When HfH(cyclo[CCHCHCHCH])Cp(NH)Cl adsorbed on Hf/N-terminated HfN(100) is calculated with rev-vdW-DF2 (remark: some starts fell apart, so it may be short-lived), the minimum adsorbate–surface Hf–N distance is 2.60 Å, the minimum Hf(ads)-Hf(surf) bond distance is 3.34 Å, the minimum adsorbate–surface C–Hf distance is 2.31 Å, the minimum adsorbate–surface Cl–Hf distance is 2.53 Å, the minimum adsorbate–surface H–Hf distance is 2.01 Å and the minimum adsorbate–surface N–Hf distance is 2.07 Å.